Simulation summary

We ran DFT-PBEsol on the (110) Al<sub>3</sub>Ir surface [Pnma, No. 62] (slab thickness = 7.8 Å) and found that its surface energy is 1.60 J m-2. When the (010) In<sub>2</sub>Te surface [Cmcm, No. 63] (slab thickness = 6.5 Å) is calculated with DFT-PBEsol, the surface energy is 0.34 J m-2. We ran SevenNet-l3i5 (machine-learned potential) on the (001) HfNi<sub>2</sub>Si surface [Pmma, No. 51] (slab thickness = 18.1 Å) and found that its surface energy is 2.21 J m-2. When the (001) orthorhombic O<sub>3</sub>SnSr surface [Pnma, No. 62] (slab thickness = 8.6 Å) is calculated with HSE12s (remark: doubtful: it includes the strain energy of another functional's geometry), the surface energy is 1.36 J m-2. When the (100) CaF<sub>6</sub>Mn surface [C2/m, No. 12] (slab thickness = 3.9 Å) is calculated with HSEsol (remark: doubtful: it includes the strain energy of another functional's geometry), the surface energy is 0.38 J m-2. We ran DFT (LDA) on the (001) CaF<sub>6</sub>Sn surface [Fm-3m, No. 225] (slab thickness = 8.4 Å) (remark: doubtful: it includes the strain energy of another functional's geometry) and found that its surface energy is 0.37 J m-2. When the (010) C<sub>3</sub>La<sub>2</sub>MoW surface [Cm, No. 8] (slab thickness = 8.5 Å) is calculated with BEEF-vdW (remark: doubtful: it includes the strain energy of another functional's geometry), the surface energy is 1.60 J m-2. When the (010) CsRbSbTl surface [Imm2, No. 44] (slab thickness = 6.2 Å) is calculated with r2SCAN+SOC (remark: doubtful: it includes the strain energy of another functional's geometry), the surface energy is 0.16 J m-2. We ran HISS+SOC on the (110) CuMgNiY surface [F-43m, No. 216] (slab thickness = 4.6 Å) (remark: doubtful: it includes the strain energy of another functional's geometry) and found that its surface energy is 0.98 J m-2. When the (001) CoGa<sub>2</sub>Zr surface [Cmcm, No. 63] (slab thickness = 9.5 Å) is calculated with DFT (LDA) (remark: doubtful: it includes the strain energy of another functional's geometry), the surface energy is 2.20 J m-2. We ran MACE-MPA-0 (machine-learned potential) on the (100) AgCa<sub>2</sub>Pd<sub>2</sub> surface [Immm, No. 71] (slab thickness = 4.5 Å) and found that its surface energy is 0.79 J m-2. We ran WC on the (101) La<sub>6</sub>O<sub>2</sub>Sn<sub>3</sub> surface [I4/mmm, No. 139] (slab thickness = 4.8 Å) (remark: doubtful: it includes the strain energy of another functional's geometry) and found that its surface energy is 0.82 J m-2.